Simulation summary

Se at the site of a nitrogen dangling bond with three Ga neighbours, near the interface of Si3N4 grown on the polar faces of Al0.25Ga0.75N, 1.0 Å into the Al0.25Ga0.75N from interface 2, the N face, (000-1), of Al0.25Ga0.75N against Si3N4 by TASK (remark: one site in one model; the same calculation in HSE06 missed its lab check) → (+2/+1) charge transition level above the VBM of Al0.25Ga0.75N 0.48 eV, (+1/0) charge transition level above the VBM of Al0.25Ga0.75N 0.79 eV